Simulation summary

Cu4C4N4SeS3 (R3m) was studied in LDA (remark: doubtful: it includes the strain energy of another functional's geometry), where its enthalpy of mixing ΔH_mix from the R3m end members CuCNS and CuCNSe equals 1.524 meV atom⁻¹.